Computed values

Task: estimate the GGA-PBEsol result for a (100)-oriented film of Ca1 Fe2 P1 Si1 (ca. 8 Å thick, outermost calcium exchanged for yttrium) (remark: doubtful: the cells may differ in a second way, such as a distortion that only some of them made, so their differences needn't come from the stated change).
Answer: electronic density of states near the Fermi level (within about 0.2 eV) 0.822 states/eV per atom, spin polarization around the Fermi energy 4.27 % and maximum site-projected spin moment 1.251 Bohr magnetons

Task: estimate the r2SCAN+rVV10 result for neutral V_Ni (site 1 of 5) in CrNi14Cu intermetallic (P4/mmm) (supercell size: 32 atoms).
Answer: electronic density of states near the Fermi level (within about 0.4 eV) 1.152 states/eV per atom, spin polarization around the Fermi energy -46.45 %, total magnetization of the cell 21.91 Bohr magnetons and maximum site-projected spin moment 2.463 Bohr magnetons

Task: estimate the r2SCAN+rVV10 result for Hf3Cu2Al7 intermetallic (C2/m).
Answer: electronic density of states near the Fermi level (within about 0.4 eV) 0.329 states/eV per atom

Task: estimate the MS-PBEl result for neutral V_P in lanthanum hafnium phosphide LaHfP2 (R-3m) (28-atom host supercell, chemical potentials taken from the elemental phases) (remark: doubtful: it includes the strain energy of another functional's geometry).
Answer: E_form 3.34 eV